According to LDA, Ga-site Ge in trigonal SrGaSiH (space group P3m1) (1 of 9 replaced) (remark: doubtful: it includes the strain energy of another functional's geometry) has a substitutional energy of 0.77 eV.